crystal; symmetry; case; functional; remark; γ_surf [J/m²]
PbRb2O3; Cmc21; (311) surface; r2SCAN; -; 0.44
Ba8P5Br; I-4; (112) surface; r2SCAN+rVV10; may be polar; 0.66
PbHg5; Pmmn; (100) surface; r2SCAN+rVV10; -; 0.51
chalcopyrite SnZnSb2; -; (114) surface; r2SCAN+rVV10; may be polar; 0.72
Zn2GeO4; Pnma; (210) surface; r2SCAN; -; 0.76
C15b Laves phase Ni4MgCa; -; (210) surface; r2SCAN; -; 1.58
NiIrSi; F-43m; (311) surface, no spin; r2SCAN; -; 2.40
Be3Ti5; P4/mmm; (001) surface; r2SCAN; -; 2.35
BaS3; P-421m; (001) surface; r2SCAN+rVV10; -; 0.56
SbP3O9; Cc; (100) surface; r2SCAN; -; 0.65
SrSb3; C2/m; (001) surface; r2SCAN; -; 0.31
BeZnO2; I-42d; (110) surface; r2SCAN; -; 1.32
Na2LiAlF6; P21/c; (100) surface; r2SCAN+rVV10; -; 0.71
Sc3N2S; P-3m1; (10-12) surface; r2SCAN+rVV10; -; 1.25
AgCuNd; C2/m; (20-1) surface; r2SCAN; -; 0.98
UCa3O6; P21/c; (11-2) surface; r2SCAN; perhaps lowered by a distortion; 1.04
Li3Mg4Ni; P4/mmm; (310) surface, no spin; r2SCAN; -; 0.75
Pd6Te; R-3m; (11-20) surface; r2SCAN; -; 1.17
Bi6Ca5O8Cl12; Immm; (114) surface; r2SCAN; -; 0.54
CrNdB4; Pbam; (121) surface; r2SCAN; -; 2.53
Cr4GaAgS8; F-43m; (311) surface; r2SCAN; -; 0.73
CoCu2YBa2O7; Ima2; (411) surface; r2SCAN; -; 1.06
AuRh2; P-3m1; (0001) surface; r2SCAN; -; 1.44
alpha-RbN3; -; (100) surface; r2SCAN; -; 0.22